LiNiO6I in P312 / vdW-DF2 (remark: doubtful) / directional harmonic mean hole mass ⟨1/m_h*⟩⁻¹: 4.808 mₑ
GeHfO4 in No. 65, (100)-oriented surface, slab thickness = 9.8 Å / GGA-PBE / conduction band minimum below the vacuum level: 6.99 eV